Nb<sub>3</sub>Mo<sub>3</sub>PtAl (Pmm2) was studied in PBEsol, where its lattice parameter a equals 5.011 Å, its lattice constant b equals 5.044 Å, its unit-cell edge length c equals 5.043 Å, its calculated density equals 10.27 g/cc, its average nearest-neighbor distance equals 2.572 Å and its min. Nb–1NN distance equals 2.506 Å.
Cr3Fe3Bi2 (P-6m2) was studied in PBE, where its lattice parameter a equals 5.848 Å, its unit-cell edge length c equals 4.343 Å, its calculated density equals 9.572 g/cc and its average nearest-neighbor distance equals 2.477 Å.
Within PBEsol, In5Sb4Bi (Imm2) is found to have a lattice parameter a of 4.658 Å, a lattice constant b of 23.20 Å, a unit-cell edge length c of 6.536 Å, a calculated density of 5.973 g/cc, an average nearest-neighbor distance of 2.832 Å and a min. In–1NN distance of 2.824 Å.
Within PBEsol, NdGa<sub>3</sub> (Pm-3m) is found to have a lattice parameter a of 4.260 Å, a calculated density of 7.593 g/cc and an average nearest-neighbor distance of 3.012 Å.